At the r2SCAN meta-GGA level, Be$_{2}$Cd$_{2}$S$_{3}$Se (#38) (external pressure of 10 GPa) shows a length of lattice vector a of 3.574 Å, a b of 7.227 Å, a c-axis length of 11.13 Å, a volumetric mass density of 4.830 g/cm³, an average nearest-neighbour interatomic distance of 2.182 Å and a shortest center-to-vertex distance in the S coordination polyhedron of 2.074 Å.
According to r2SCAN meta-GGA, SnCdS$_{2}$ (#12) (biaxial ε$_{∥}$ = +2.4%, (001) plane) has a largest Sn–ligand distance in the first coordination shell of 2.935 Å and a strain component in the direction normal to (001) of -2.128 %.
At the GAM level, TiWPtAl3 (Amm2) shows a density of electronic states g(E) within roughly 0.2 eV on either side of the Fermi level of 0.430 states/eV per atom.
At the r2SCAN meta-GGA level, PbSn$_{2}$Ta$_{3}$Se$_{6}$ (#189) shows a cell volume per atom of 24.0 A^3/atom.
According to MACE-MPA-0 (machine-learned potential), KScTe2 (P63/mmc) has a cell volume per atom of 33.2 A^3/atom.
According to r2SCAN50, Sn$_{2}$ZrS$_{4}$Se$_{2}$ (#8) has a calculated band gap of 3.35 eV.
Experiment gives YPO4 (I41/amd) a refractive index of 1.72. At the HSE06+BSE level, xenotime YPO$_{4}$ (#141) shows an exciton binding energy (lowest direct state) of 0.981 eV, an E$_{X}$ (lowest bright state) of 7.146 eV and a n$_{BSE}$(589 nm) of 1.829.
According to r2SCAN meta-GGA, CdBa$_{2}$TeO$_{6}$ (#148) (biaxial ε$_{∥}$ = +3.6%, (0001) plane) has a lowest optical phonon frequency at Γ (imaginary shown as negative) of 91.56 cm⁻¹, a ⟨ε$_{∞}$⟩ of 4.215 and a n$_{∞}$ (orientational average) of 2.053.
According to OFR2, Zn$_{4}$CdS$_{2}$Te$_{3}$ (#160) (remark: doubtful: it includes the strain energy of another functional's geometry) has a formation energy per atom of -0.58 eV per atom.
According to SCAN, AlBN$_{2}$ (#115) (external pressure of 4 GPa) has a cell volume per atom of 7.9 A^3/atom.
According to r2SCAN meta-GGA, MgCuLa (P-62m) has a cell volume per atom of 24.8 A^3/atom.
At the DFT (PBEsol) level, CsRbSn2F6 (Amm2) shows a lowest optical phonon frequency at Γ (imaginary shown as negative) of 20.97 cm⁻¹, a ⟨ε$_{∞}$⟩ of 2.873 and a n$_{∞}$ (orientational average) of 1.695.
According to r2SCAN meta-GGA, HfBaAs$_{2}$O$_{8}$ (#12) has a lowest optical phonon frequency at Γ (imaginary shown as negative) of 27.09 cm⁻¹, a ⟨ε$_{∞}$⟩ of 3.041 and a n$_{∞}$ (orientational average) of 1.744.
According to r2SCAN meta-GGA, zincblende NiN has a volumetric mass density of 6.164 g/cm³, an average nearest-neighbour interatomic distance of 1.853 Å, a length of lattice vector a of 4.279 Å and an average nearest-neighbor distance at the 4-coordinate Ni site of 1.853 Å.
As measured, AlN (P63mc) has a formation enthalpy of -75.6 kcal/mol (single crystal, 298.15 K, oxygen combustion calorimetry). According to SCAN+rVV10, AlN (#136) has a formation energy per atom of -1.71 eV per atom.
At the HSE06 hybrid DFT level, Ba4GeP (P4/mmm) (+3.6% shear strain between [110] and [001]) (remark: without LO-TO splitting) shows a highest-frequency Γ mode without LO–TO splitting of 186 cm⁻¹.